ε-FeSi (space group P213), (001) surface, 8.8 Å film / GGA-PBEsol / vacuum work function: 4.55 eV